Relaxed structures from a DFT study of the aqueous cleavage of the Si-N bond of Si(NHSiH3)2(NH2)-NH2 (a cluster model of silicon nitride) by H2PO4⁻; 3 further explicit waters

They can include metastable forms and fragments. Learned potentials proposed many of the starting structures.

The reactants' complex (20 H, 4 N, 7 O, 1 P and 3 Si atoms, charge -1, singlet), relaxed in B3LYP-D4 in a continuum of water:
35
pbc="F F F"
N -0.082 -0.001 2.8
Si -0.719 0.481 1.28
N -1.203 -0.86 0.37
Si -2.685 -1.169 -0.461
N -1.912 1.702 1.333
Si -2.533 2.752 0.096
N 0.74 1.172 0.439
O 1.153 -2.492 -0.006
P 2.367 -2.064 0.829
O 2.766 -0.609 0.519
O 1.873 -2.06 2.389
O 3.522 -3.037 0.786
O 0.562 -1.728 -2.46
O 3.42 0.503 -1.868
O 0.602 0.968 -2.385
H -0.716 -0.522 3.409
H 0.401 0.706 3.358
H -0.445 -1.552 0.216
H -3.85 -1.109 0.459
H -2.944 -0.189 -1.549
H -2.6 -2.525 -1.053
H -2.324 1.839 2.259
H -2.418 4.174 0.506
H -1.726 2.514 -1.122
H -3.961 2.476 -0.201
H 0.584 1.283 -0.588
H 1.045 2.079 0.812
H 1.569 0.498 0.51
H 1.196 -1.354 2.561
H 0.85 -2.021 -1.543
H 1.263 -2.031 -3.055
H 3.212 0.04 -1.016
H 2.547 0.8 -2.186
H 0.508 -0.02 -2.467
H -0.064 1.354 -2.972

The products' complex (20 H, 4 N, 7 O, 1 P and 3 Si atoms, charge -1, singlet), relaxed in B3LYP-D4 in a continuum of water:
35
pbc="F F F"
N -1.308 0.957 -2.11
Si 0.109 0.554 -1.215
N 1.617 0.579 -2.038
Si 2.82 -0.662 -2.006
N 0.22 1.668 0.079
Si 1.653 2.497 0.577
N -0.37 0.204 3.121
O -0.014 -1.027 -0.79
P -0.758 -1.99 0.294
O -1.555 -2.988 -0.526
O -1.647 -1.068 1.144
O 0.367 -2.621 1.104
O -3.422 0.457 -0.217
O -3.872 -2.027 -1.581
O 2.068 -1.004 2.322
H -1.393 1.924 -2.427
H -1.573 0.332 -2.872
H 1.83 1.395 -2.612
H 2.411 -1.893 -2.733
H 4.04 -0.122 -2.658
H 3.154 -1.06 -0.615
H -0.484 1.221 3.085
H 2.138 3.48 -0.428
H 1.332 3.23 1.829
H 2.773 1.56 0.847
H -0.945 -0.268 2.35
H -0.664 -0.132 4.043
H -2.84 -0.098 0.366
H -2.786 0.746 -0.914
H 0.626 -0.057 2.954
H 1.47 -1.632 1.816
H -3.033 -2.414 -1.22
H -3.886 -1.135 -1.175
H 2.562 -0.525 1.64
H -0.641 1.922 0.564

An intermediate (20 H, 4 N, 7 O, 1 P and 3 Si atoms, charge -1, singlet), relaxed in B3LYP-D4 in a continuum of water:
35
pbc="F F F"
N 1.65 0.497 -2.635
Si 0.579 0.179 -0.908
N 0.416 -1.484 -1.399
Si -0.629 -2.674 -0.724
N -0.571 1.36 -1.465
Si -2.108 1.712 -0.769
N 2.024 0.639 -0.026
O -0.381 -0.128 0.563
P -0.317 0.045 2.125
O 0.442 -1.266 2.67
O 0.499 1.266 2.484
O -1.709 -0.02 2.697
O 2.774 -1.618 1.362
O 0.508 3.737 1.42
O -3.617 -1.645 1.72
H 1.112 0.263 -3.475
H 1.941 1.474 -2.739
H 0.851 -1.775 -2.272
H -0.55 -3.861 -1.621
H -2.059 -2.263 -0.681
H -0.259 -3.126 0.638
H -0.399 1.83 -2.352
H -3.002 0.533 -0.64
H -2.035 2.36 0.566
H -2.775 2.678 -1.686
H 1.838 1.13 0.851
H 2.772 1.122 -0.52
H 2.601 -0.833 0.758
H 2.701 -2.397 0.79
H 2.506 -0.065 -2.672
H 1.324 -1.438 2.234
H -0.369 3.886 1.038
H 0.462 2.814 1.784
H -2.893 -1.054 2.06
H -3.33 -1.877 0.824

An intermediate (20 H, 4 N, 7 O, 1 P and 3 Si atoms, charge -1, singlet), relaxed in B3LYP-D4 in a continuum of water:
35
pbc="F F F"
N 0.658 -0.793 -2.16
Si 0.658 -0.075 -0.321
N 0.109 1.456 -0.921
Si -0.086 3.025 -0.223
N 2.341 -0.445 -0.137
Si 3.519 -0.094 1.079
N 0.5 0.545 1.545
O -2.772 -2.007 -0.417
P -1.896 -1.451 0.703
O -1.717 -2.423 1.866
O -2.314 -0.048 1.151
O -0.416 -1.295 0.049
O -2.248 -0.693 -2.662
O 0.525 -1.872 3.216
O -3.438 1.324 -0.931
H 0.949 -1.775 -2.18
H -0.31 -0.773 -2.529
H -0.096 1.475 -1.92
H -0.417 3.968 -1.317
H -1.163 3.075 0.801
H 1.157 3.481 0.456
H 2.764 -0.907 -0.942
H 3.446 1.327 1.512
H 3.357 -0.92 2.305
H 4.858 -0.363 0.502
H 0.702 -0.232 2.202
H 1.029 1.363 1.861
H -0.506 0.731 1.689
H 1.257 -0.29 -2.821
H -2.479 -1.251 -1.859
H -2.714 -1.099 -3.407
H -0.311 -2.131 2.73
H 1.202 -2.488 2.9
H -3.041 0.868 -0.143
H -3.107 0.787 -1.676

An intermediate (20 H, 4 N, 7 O, 1 P and 3 Si atoms, charge -1, singlet), relaxed in B3LYP-D4 in a continuum of water:
35
pbc="F F F"
N -1.488 1.174 -0.514
Si -0.139 0.28 -1.178
N -0.339 -1.419 -1.509
Si 0.498 -2.723 -0.757
N 1.312 1.096 -1.693
Si 2.738 1.328 -0.754
N -0.939 0.648 -3.038
O 1.619 -0.203 2.694
P 0.356 0.135 1.947
O 0.596 -0.069 0.407
O -0.721 -0.984 2.369
O -0.232 1.505 2.209
O -3.07 -0.417 1.15
O -2.803 1.674 3.013
O 3.312 -2.158 1.955
H -1.268 1.681 0.346
H -2.029 1.781 -1.126
H -0.805 -1.688 -2.373
H 1.971 -2.519 -0.687
H 0.038 -3.055 0.612
H 0.264 -3.925 -1.605
H 1.363 1.464 -2.641
H 3.687 2.09 -1.615
H 3.424 0.073 -0.356
H 2.527 2.131 0.478
H -0.397 0.206 -3.788
H -1.897 0.297 -3.127
H -0.976 1.648 -3.257
H -1.609 -0.867 1.926
H -3.23 0.293 1.81
H -2.603 0.076 0.418
H -1.846 1.655 2.736
H -3.129 2.544 2.737
H 3.148 -2.312 1.012
H 2.668 -1.441 2.199
